Relaxed structures from a DFT study of interstitial H in amorphous In-Al-Zn oxide (In:Al:Zn = 3:1:2)

They can include metastable forms and reference structures, such as a clean host or a free molecule. Learned potentials proposed many of the starting structures, and made any amorphous part.

A periodic cell (Al11HIn33O88Zn22, charge -1), relaxed in r2SCAN:
155
Lattice="12.4054 0 0 0 12.4054 0 0 0 12.4054" pbc="T T T"
O 5.948 5.106 0.035
Zn 10.963 7.612 0.028
O 6.901 12.388 0.011
O 2.472 7.24 0.081
O 5.251 9.762 0.13
O 1.84 4.505 0.252
In 3.875 5.772 0.364
In 7.729 1.911 0.472
O 8.224 4.103 0.594
O 3.724 0.282 0.739
In 10.329 4.496 0.685
O 11.752 9.361 0.679
Zn 0.9 2.85 0.935
In 6.691 8.361 0.861
In 9.885 10.294 1.073
Zn 10.542 1.089 1.187
O 11.437 2.78 1.227
In 5.45 11.555 1.242
In 3.164 8.933 1.426
O 12.047 6.5 1.472
In 3.981 2.316 1.568
O 7.657 6.537 1.665
O 4.729 7.499 1.661
O 0.894 11.536 1.817
O 6.132 2.473 1.865
O 4.136 4.404 1.939
O 8.934 1.818 2.247
In 6.741 4.573 2.202
O 1.992 1.991 2.255
O 9.919 8.375 2.414
O 10.286 11.85 2.37
In 12.224 8.367 2.62
O 4.057 10.541 2.622
O 9.915 5.225 2.696
Al 9.062 6.823 2.725
In 2.62 12.196 2.687
O 6.854 11.782 2.801
O 1.845 8.494 2.917
O 6.607 8.899 2.989
Zn 11.954 5.498 3.178
Al 5.391 7.648 3.314
Zn 12.029 11.694 3.281
O 4.229 1.061 3.426
Zn 6.155 1.204 3.456
Al 4.066 5.032 3.547
O 5.585 5.941 3.624
In 8.862 0.205 3.772
Zn 0.948 2.394 3.844
In 9.727 3.262 3.775
O 11.987 3.755 3.918
Al 6.966 10.384 3.894
O 7.701 4.129 4.126
O 2.549 5.685 4.09
O 11.732 9.907 4.072
O 11.931 7.035 4.336
O 8.642 10.551 4.348
O 0.442 0.609 4.424
O 8.71 7.187 4.437
Zn 2.358 7.547 4.52
O 2.202 11.104 4.627
O 10.215 1.457 4.689
O 4.391 3.784 4.711
O 4.372 8.165 4.669
In 9.904 8.973 4.705
O 7.347 1.185 4.905
In 4.011 10.258 5.032
Zn 3.933 1.92 5.184
O 5.984 10.628 5.31
Zn 6.2 3.819 5.422
O 2.02 2.582 5.517
Zn 0.599 10.061 5.532
In 8.545 5.609 5.718
Zn 11.423 0.68 5.932
Zn 11.995 3.918 5.851
O 9.979 4.11 5.853
In 2.622 4.62 5.948
In 1.83 0.246 6.09
H 3.74 0.501 6.078
O 1.509 8.406 6.121
Zn 5.285 7.082 6.293
O 6.535 5.52 6.411
In 12.171 7.112 6.428
O 5.458 2.337 6.644
O 10.655 8.493 6.571
O 0.714 5.238 6.725
O 12.391 11.525 6.718
O 3.625 6.286 6.804
In 7.238 1.164 6.969
O 11.998 2.35 7.037
O 9.341 0.579 7.181
Zn 6.5 10.249 7.19
O 3.38 10.685 7.155
O 8.358 9.766 7.267
In 9.965 2.657 7.5
O 5.274 8.681 7.474
O 3.119 3.663 7.792
O 8.863 6.187 7.778
In 2.787 8.759 7.838
Zn 9.173 8.114 7.85
Zn 1.397 2.575 8.015
O 7.949 2.953 8.029
O 1.79 0.68 8.143
Al 4.56 2.7 8.114
In 9.452 11.191 8.236
O 6.294 12.061 8.155
Zn 4.161 12.045 8.325
In 7.143 5.164 8.472
O 11.636 6.725 8.553
Zn 0.781 5.601 8.798
In 3.888 5.606 8.786
In 0.388 11.651 8.896
O 5.455 3.964 8.954
O 2.249 6.934 9.039
O 5.718 6.607 9.125
O 1.19 9.472 9.092
O 4.201 1.411 9.216
Al 5.625 8.338 9.197
O 10.325 3.706 9.288
O 11.07 10.474 9.288
Zn 11.639 8.596 9.408
O 1.199 3.89 9.608
O 11.349 0.902 9.691
O 6.886 9.393 9.786
In 10.132 5.83 9.896
O 9.508 8.029 9.851
O 4.071 8.816 9.966
O 8.693 12.036 10.013
Zn 8.559 2.989 10.112
In 6.626 12.35 10.324
O 8.053 4.938 10.392
O 4.534 11.604 10.444
In 11.874 2.806 10.475
In 1.912 8.225 10.71
O 1.402 11.898 10.732
Al 10.105 0.326 10.808
O 6.888 2.141 10.838
O 3.6 4.93 10.756
Al 8.118 8.63 10.781
In 5.469 3.644 11.011
In 3.047 0.742 11.055
Al 2.305 3.685 11.139
O 12.358 7.518 11.053
Al 4.163 10.072 11.188
O 11.576 4.708 11.405
O 1.304 2.169 11.469
O 7.13 7.336 11.505
O 9.556 1.847 11.588
O 3.793 2.644 11.803
O 2.567 9.895 12.033
Al 7.752 5.733 12.07
O 9.575 6.308 12.09
O 10.836 11.887 12.191
Zn 0.674 5.989 12.295
In 0.484 11.018 12.305
O 8.404 9.446 12.373

A periodic cell (Al11HIn33O88Zn22, charge -1), relaxed in HSE06:
155
Lattice="12.4054 0 0 0 12.4054 0 0 0 12.4054" pbc="T T T"
O 6.883 0 0.01
O 5.94 5.094 0.034
Zn 10.973 7.599 0.038
O 2.498 7.231 0.07
O 5.277 9.759 0.113
O 1.836 4.499 0.233
In 3.876 5.756 0.36
In 7.707 1.912 0.483
O 8.217 4.097 0.593
O 3.737 0.295 0.743
In 10.317 4.478 0.672
O 11.758 9.374 0.688
Zn 0.905 2.835 0.916
In 6.696 8.351 0.862
In 9.896 10.296 1.062
Zn 10.516 1.101 1.184
O 11.437 2.781 1.201
In 5.444 11.544 1.221
In 3.171 8.925 1.418
O 12.051 6.505 1.471
In 3.975 2.319 1.574
O 7.661 6.526 1.67
O 4.731 7.504 1.651
O 0.909 11.565 1.815
O 6.121 2.489 1.873
O 4.105 4.404 1.937
In 6.756 4.574 2.208
O 8.916 1.817 2.254
O 1.992 1.992 2.252
O 9.932 8.358 2.416
O 10.276 11.845 2.364
In 12.226 8.358 2.619
O 4.054 10.537 2.59
O 9.919 5.205 2.68
Al 9.075 6.806 2.717
In 2.643 12.186 2.683
O 6.835 11.776 2.784
O 1.842 8.499 2.891
O 6.604 8.891 2.981
Zn 11.946 5.488 3.175
Al 5.382 7.648 3.304
Zn 12.031 11.691 3.271
O 4.217 1.069 3.435
Zn 6.145 1.191 3.453
Al 4.064 5.034 3.543
O 5.581 5.94 3.602
In 8.853 0.198 3.765
Zn 0.944 2.381 3.845
In 9.716 3.255 3.789
O 11.971 3.74 3.917
Al 6.952 10.383 3.877
O 7.702 4.127 4.125
O 2.559 5.69 4.102
O 11.729 9.898 4.064
O 11.993 7.023 4.327
O 8.629 10.542 4.326
O 0.434 0.6 4.444
O 8.736 7.166 4.428
Zn 2.338 7.554 4.502
O 2.227 11.106 4.633
O 10.197 1.445 4.681
O 4.389 3.796 4.713
O 4.365 8.168 4.657
In 9.894 8.973 4.678
O 7.336 1.144 4.911
In 4.014 10.244 5.062
Zn 3.911 1.937 5.187
O 5.981 10.62 5.297
Zn 6.189 3.838 5.43
O 2.005 2.605 5.526
Zn 0.591 10.066 5.53
In 8.545 5.617 5.726
Zn 11.992 3.916 5.847
Zn 11.413 0.696 5.945
O 9.966 4.114 5.854
In 2.625 4.634 5.952
In 1.817 0.238 6.09
H 3.708 0.501 6.108
O 1.503 8.41 6.134
Zn 5.281 7.086 6.301
O 6.546 5.524 6.413
In 12.171 7.112 6.417
O 10.636 8.453 6.524
O 5.454 2.334 6.648
O 0.711 5.247 6.715
O 12.395 11.523 6.724
O 3.633 6.274 6.819
In 7.24 1.178 6.968
O 11.973 2.362 7.045
O 9.34 0.607 7.207
Zn 6.535 10.249 7.175
O 3.404 10.652 7.168
O 8.394 9.797 7.289
In 9.952 2.683 7.506
O 5.336 8.679 7.463
O 3.125 3.671 7.788
O 8.843 6.194 7.779
Zn 9.189 8.123 7.856
In 2.752 8.77 7.861
Zn 1.404 2.578 7.994
O 7.943 2.961 8.023
O 1.76 0.678 8.133
Al 4.557 2.702 8.116
O 6.314 12.078 8.163
In 9.454 11.225 8.258
Zn 4.19 12.04 8.323
In 7.135 5.172 8.477
O 11.629 6.729 8.552
Zn 0.785 5.617 8.788
In 3.89 5.608 8.791
In 0.385 11.664 8.913
O 5.455 3.962 8.96
O 2.26 6.946 9.044
O 5.709 6.605 9.125
O 1.189 9.476 9.121
O 4.178 1.411 9.208
Al 5.637 8.338 9.184
O 10.313 3.705 9.297
O 11.076 10.488 9.271
Zn 11.646 8.601 9.429
O 1.196 3.898 9.598
O 11.351 0.919 9.728
O 6.904 9.365 9.791
In 10.126 5.829 9.897
O 9.518 8.019 9.863
O 4.08 8.833 9.938
O 8.694 12.05 10.027
Zn 8.548 2.994 10.124
In 6.634 12.372 10.331
O 8.055 4.945 10.387
In 11.888 2.824 10.46
O 4.549 11.613 10.455
In 1.924 8.226 10.722
O 1.407 11.893 10.75
Al 10.102 0.338 10.827
O 6.876 2.148 10.846
O 3.6 4.923 10.75
Al 8.126 8.609 10.793
In 5.458 3.642 11.011
In 3.052 0.74 11.062
Al 2.307 3.682 11.129
O 12.376 7.526 11.065
Al 4.183 10.069 11.178
O 1.312 2.17 11.446
O 11.562 4.704 11.398
O 7.134 7.325 11.521
O 9.525 1.833 11.62
O 3.794 2.641 11.805
O 2.592 9.882 12.029
Al 7.753 5.724 12.073
O 9.575 6.294 12.093
O 10.839 11.88 12.192
Zn 0.677 5.986 12.299
In 0.483 11.033 12.32
O 8.42 9.427 12.384
